Computed values

- orthorhombic Ge2Te (Ama2, No. 40): r2SCAN+rVV10 net magnetic moment μ 0.00 μ_B/atom